Computed values

We ran PBEsol ΔSCF on r2SCAN geometries on In substituting for Ga next to Be substituting for Ga in gallium nitride (GaN) (charge -1, atom: Be with 4 N at 1.78 to 1.85 Å, part of the defect) (remark: such values missed their lab check, which had only other elements) and found that its core-level Be 1s binding-energy shift (relative to Be on Ga's site at charge -1) is -0.08 eV.

When a vacancy of O next to a vacancy of O in wurtzite BeO in P63mc (charge -2, atom: Be with 2 O at 1.76 Å and 4 Be at 2.10 to 2.26 Å, 1.2 Å from the defect) is calculated with HSE06 ΔSCF on r2SCAN geometries (remark: such values missed their lab check, which had only other elements), the core-level Be 1s binding-energy shift (relative to the perfect crystal) is -3.70 eV.